compound  system  theory  remark  result
gaseous PH(tBu)  name: (tert-butyl)hydridophosphorus  binary-encounter-Bethe (BEB) theory on G0W0 levels//ωB97X-D3(BJ)  not checked against measurements  position of the maximum in the electron ionisation cross-section 68 eV
amorphous gallium-zinc oxide (1:2 Ga:Zn)  Zn atom (bonded to 4 O; 2.60 Å from the defect) at interstitial H (charge -1; as a hydroxyl; nearest metals Zn at 2.5 Å, Ga at 2.5 Å, Zn at 2.6 Å, Ga at 2.7 Å and Zn at 2.8 Å)  r2SCAN meta-GGA  such values missed their lab check; a learned potential made the glass; it may ionize in a larger cell; metals trap two of the electrons, and in HSE06 such forms are almost never as stable as charge +1  ⁶⁷Zn quadrupolar coupling constant C_Q 13.7 MHz; electric-field-gradient (EFG) asymmetry η 0.45